{"formula": "zinc-blende GaAs", "case": "V_Ga–B_Ga, charge -1, spin 1, about Cs symmetry, nucleus: As with 3 Ga at 2.44 to 2.46 Å, 3.78 Å from the atom with the most spin, mean of 2 alike", "xc": "PBEsol on HSE06 geometries", "remark": "the isotropic part lacks core polarization; in a test radical the isotropic part was over 25% off the all-electron value", "isotropic part of the ⁷⁵As hyperfine interaction [MHz]": 161, "axial component T of the As-75 hyperfine tensor (A∥ = a_iso + 2T) [MHz]": 39.9}